Simulation summary

HfWSi (Pnma), r2SCAN-optimized geometry with lattice parameters b < a < c | r2SCAN + SOC | areal ballistic conductance for transport normal to the (111) plane: 0.266 ×10¹⁵ S/m²
adsorbed SiCH3 + adsorbed H → adsorbed CH4 + adsorbed Si over Ni(111) | harmonic transition-state theory on rev-vdW-DF2 (remark: this method missed its lab check on barriers) | log10 of the forward rate coefficient in s⁻¹ per surface site at 200 °C, for unit coverages of the reactants: -10.2 | log10 of the forward rate coefficient in s⁻¹ per surface site at 300 °C, for unit coverages of the reactants: -6.1 | log10 of the forward rate coefficient in s⁻¹ per surface site at 400 °C, for unit coverages of the reactants: -3.2 | log10 kb (s⁻¹ per site, unit coverages) at 300 °C: -1.1
CH* on Si-terminated PtSi(011) (axis setting b < a < c), cell cross-section 1.58 nm^2 | rev-vdW-DF2 (remark: not checked against measurements) | mean reaction energy per adsorbate for forming the adlayer from CH4(g) and H2(g), at 0.6 nm⁻²: 2.04 eV
the gas-phase insertion RhH(CO)4 + SiH2 → Rh(SiH3)(CO)4 | ωB97M-V//ωB97X-D3(BJ) (remark: this method missed its lab check on activation energies; a lower saddle may exist) | relative enthalpy ΔH of the singlet TS in step 1 of 2 at 298 K (separated reactants as zero): -36.8 kJ/mol
a-InGaZnO (In:Ga:Zn = 5:1:6), Zn atom (bonded to 4 O; 2.41 Å from the defect) at an O vacancy holding one H (charge +1; as H on metal; the missing O was bonded to 2 In and 2 Zn; nearest metals Zn at 1.9 Å, In at 2.0 Å, In at 2.2 Å, Zn at 2.4 Å and Zn at 3.0 Å) | r²SCAN (remark: such values missed their lab check; a learned potential made the glass) | QCC C_Q for Zn-67: 44.8 MHz | electric field gradient asymmetry parameter: 0.28
N_O defect in a-In-Ga-Zn-O with a cation ratio of In:Ga:Zn = 10:1:1, O site, first coordination shell in the undefected structure: 3 In at 2.01, 2.12, 2.14 Å | DD-PBE0 (remark: a learned potential made the glass; not checked against measurements, and a related check on crystals missed; a single hole may be bound too weakly; one site in one model) | donor ionization energy (+/0): 0.82 eV | E_CBM - E(0/−): 0.60 eV | E(+/0) - E_VBM: 1.95 eV | acceptor ionization energy (0/−): 2.16 eV
IGZO (P2/m), Cr incorporated on the Ga sublattice, Ga and Zn ordered in rows, charge 0, spin 3/2, about Cs symmetry, nucleus: Ga with 5 O at 1.86 to 2.20 Å, 3.36 Å from the atom with the most spin, mean of 2 alike | HSE06 (remark: the isotropic part lacks core polarization) | A_iso(⁶⁹Ga): 24.5 MHz | anisotropic part (A∥ − a_iso)/2 of the ⁶⁹Ga hyperfine interaction: 0.94 MHz
hydroxylated monoclinic HfO2(001), with 7.6 bridging OH per nm², recoil ejection of OH from the surface, OH launched as a whole along the outward normal, its O having 2 bonds to surface Hf and lying 0.51 Å below the outermost atom, 1.06 nm² surface cell, T = 0 K | r²SCAN (remark: on a coarse k-mesh that may miss the band edges) | calculated slab Eg before the momentum kick: 4.88 eV
H-covered Si(001)-2×1 with rebonded SB steps, reaction Si2H6(g) + H* → SiH3* + SiH4(g) (exchange with a surface group; the molecule's Si atom gives one of its own H atoms to the leaving group, and takes the surface's) at a surface Si atom that is rebonded to a step, 4.73 nm² cell | transition-state theory on ωB97M-V//r2SCAN+rVV10 (remark: not checked against measurements) | log k (base 10, s⁻¹) referenced to the adsorbed state, T = 800 °C: 3.9 | log k (base 10, s⁻¹) referenced to the adsorbed state, T = 1000 °C: 5.3
amorphous Si3N4 with 4.3 F and 4.3 NH per nm², band of the N-H stretch of hydrogen-bonded NH bonded to two Si (one mode per cell), supercell cross-section 1.2 nm² | r2SCAN+rVV10 (remark: such values missed their lab check in r2SCAN+rVV10; one small patch, and a learned potential made the glass; rough for a hydrogen-bonded group) | anharmonicity-corrected wavenumber (Morse model): 3349 cm^-1
the gas-phase ion-pair formation e⁻ + GaH2(NH2) → GaH(NH2)⁺ + H⁻ + e⁻ | r2SCAN-D4//ωB97X-D3(BJ) (remark: not checked against measurements) | thermodynamic threshold (T = 0 K): 9.61 eV
amorphous SiO2 film surface with an areal OH density of 4.1/nm², tetraisopropoxohafnium adsorbed, lateral cell area 1.45 nm², under 10 Pa of gas | transition-state theory on optB88-vdW//r2SCAN+rVV10 (remark: not checked against measurements; one patch of a glass that a learned potential made; the slab has a lower form) | log10(θ) at adsorption-desorption equilibrium for the intact molecule, 250 °C, reactions ignored: -0.1
gaseous Zr(NMe2)2, name: bis(dimethylamido)zirconium | r2SCAN-D4//ωB97X-D3(BJ) (remark: not checked against measurements; a ground state's spin is unsure; not a one-electron transition, so may not be a spectrum's first strong band) | vertical ionisation energy (VIE): 5.54 eV
interstitial H in amorphous In-Ga-Zn oxide (In:Ga:Zn = 2:1:2), 161-atom sample no. 4, Fermi level at the conduction band minimum, against ½H2 | r²SCAN (remark: a learned potential made the glass; not checked against measurements; corrected for the glass's own relaxation) | E_form (q = +1, most stable site): -1.61 eV
clean W(110), surface W atom (bonded to H and 10 W, and to B of the adsorbate; 0.1 Å above the adsorbate-free surface's top heavy atom; one of 2 alike) beside intact adsorbed B2H6, at a coverage of 0.88/nm² | r2SCAN on r2SCAN+rVV10 geometries (remark: partly dissociated, with a bond stretched by over 18%; at best metastable, as a reacted form is lower) | atoms-in-molecules (AIM) charge on W in the ground state: 0.23 e | atoms-in-molecules (AIM) charge on W with the core vacancy present and its charge counted: -0.40 e
tungsten carbide (P-6m2), free-standing 0.43 nm diameter [2-1-10] nanowire, W2C2 per period, 4 atoms in total | PBEsol on rescaled r2SCAN geometries (remark: not checked against measurements; partly reconstructed from the ideal cut) | energy per atom relative to the bulk crystal at 0 K: 2.663 eV atom⁻¹ | excess energy normalized by the nominal surface area at 0 K: 4.40 J/m2
the reaction cyclo[CH2CH2CH2CH2CH2]* → cyclo[CH2CH2CH2CH2CH]* + H* on Si-terminated TiSi(210) (axes b < c < a) | r2SCAN+rVV10//rev-vdW-DF2 (remark: not checked against measurements) | surface reaction energy ΔE, each adsorbate in its own cell: 0.40 eV
pristine (010) facet of Pnma NiSi (smallest lattice constant b), surface Ni atom (bonded to 4 Si, and to Cl and Ta of the adsorbate; 0.4 Å above the adsorbate-free surface's top heavy atom) beside reacted TaCl5 (split into Cl3Ta (on Ni and Si) and 2 × Cl (on Si)), at a coverage of 0.89/nm² | RPBE ΔSCF on r2SCAN+rVV10 geometries (remark: its lab check passed, but had no case like this; the thin slab distorts; the surface is metastable, as it has a lower form; other products may be lower) | nickel 2p3/2 core-electron binding energy shift (ΔCEBE) from the same level in the substrate: -0.76 eV
oxygen atom at a regular site near the amorphous Al2O3/amorphous InGa3Zn2O8 interface, 0.8 Å into the amorphous InGa3Zn2O8 from interface 2, total charge +1, reaction: O-H → H on another O, sought towards the channel's middle | r2SCAN + transition-state theory with a kT/h prefactor (remark: one path at one site in one model; an end point may not be fully relaxed; a higher saddle may be missing; not checked against measurements) | zero-point-corrected log10 of the reverse reaction rate in s⁻¹ at 125 °C: 6.3 | zero-point-corrected log10 of the reverse reaction rate in s⁻¹ at 400 °C: 9.2
reaction Al(acac)(CH3)* → Al(acac)* + CH3* on Al/Ir-terminated IrAl(110), acac: acetylacetonate | RPBE//rev-vdW-DF2 (remark: this method puts whole depositions too far uphill) | surface reaction energy ΔE, each adsorbate in its own cell: -0.76 eV
a-Zn2SiO4, reaction Si-O + HF → Si-F + H-O of one molecule with one Si-O bond, at a representative 1.65 Å Si–O bond, with the attacked Si coordinated by 4 O, and the leaving O by 1 Si and 2 Zn at 117° and 134° to that bond | PBE0-D3(BJ) on r2SCAN+rVV10 geometries (remark: a learned potential made the glass) | calculated supercell bandgap at the Γ point prior to insertion of the molecule: 4.85 eV | calculated Γ-point band gap of the supercell in the pre-reaction complex: 4.88 eV | calculated cell bandgap at the Γ point after the reaction: 4.83 eV
a-InGaZnO (In:Ga:Zn = 3:1:1), In atom (bonded to 6 O at 2.10 to 2.28 Å), defect-free, melt-quenched sample 1 | LAK on r2SCAN geometries (remark: such values missed their lab check, which had only other elements; a learned potential made the glass) | ¹¹⁵In NMR quadrupolar coupling parameter C_Q: -220 MHz
monoclinic (P21/c) ZrO2 where La occupies 6.25% of the cation sites and H occupies 3.12% of the anion sites, fully relaxed, single Zr30La2O62H2 SQS | GGA-PBEsol (remark: not checked against measurements) | tr(ε∞)/3: 5.31
As in place of one Si atom in the top plane of the Si-terminated C54-TiSi2(111) surface, axes a < b < c | r2SCAN+rVV10 on rescaled rev-vdW-DF2 geometries (remark: the same calculation in rev-vdW-DF2 missed its lab check on pure metals; the clean surface is partly reconstructed) | substitution energy E_sub with AsH3 gas minus 3/2 H2 as the As reservoir and solid Si as the Si reservoir: -1.32 eV | segregation energy relative to the equivalent site 4.4 Å below the surface (negative if this site is favored): -0.76 eV